DFT-r2SCAN predicts that the (010) facet of BaSi$_6$ON$_8$ (space group Imm2) (terminated by 2 N over N, from the bulk band edges) has an ionisation energy of 6.2 eV.

DFT-HSE06 gives a H interstitial defect (H$_{i}$) in CsSm(CO$_3$)$_2$ (space group C2/c) (remark: 4f levels left out) a transition level (1+/1-) above E$_v$ of 3.79 eV and a transition level (1+/1-) below E$_c$ of 2.25 eV.